Calculated properties

With PET-MAD-S 1.6+D3(BJ) (machine-learned potential), we obtain for strontium magnesium lead nitride (SrMg3PbN4) (space group P1) (Cm ordering, 36% unlike pairs) (remark: doubtful: a label or description may not fit the structure that was computed) a total energy minus that of the Cm configuration in which 46% of pairs are unlike of -1.149 meV/atom. With DFT (LDA), we obtain for magnesium copper indium selenide (Mg2CuInSe4) (space group P1) (P1 ordering, 50% unlike pairs) (remark: doubtful: it includes the strain energy of another functional's geometry) a total energy minus that of the Cm configuration in which 46% of pairs are unlike of 10.11 meV/atom. Calculations on Hg2Zn3Se2STe2 (space group P1) (Cm ordering, 54% unlike pairs) with DFT-r2SCAN (remark: doubtful: it includes the strain energy of another functional's geometry) yield a total energy minus that of the Cm configuration in which 46% of pairs are unlike of 0.892 meV/atom.